{"compound": "initially clean Si(100)-p(2×2) with buckled dimers after adsorption of 1.7 I atoms per nm²", "system": "reaction 1/2 I2(g) → I(surface), simulation cell with a 1.18 nm² cross-section parallel to the surface", "method": "RPBE//r²SCAN+rVV10", "remark": "r2SCAN+rVV10 missed its lab check on metals", "mean reaction energy (from zero up to this coverage) [eV]": -1.55}
{"compound": "F-43m AlAs with [C_As] = 1.4×10²¹ cm⁻³ (6.25% of As sites)", "system": "neutral dopants arranged periodically, fixed undoped r2SCAN cell, without spin-orbit interaction", "method": "HSE06 on r²SCAN geometries", "remark": "not checked against measurements", "shift of the valence band edge on doping (aligned at the host's cores) [eV]": 0.153, "spectral weight kept by the valence band edge [%]": 96, "share of the valence band edge on C [%]": 2.8, "shift of the conduction band edge on doping (aligned at the host's cores) [eV]": 0.024, "spectral weight kept by the conduction band edge [%]": 89, "share of the conduction band edge on C [%]": 2.3}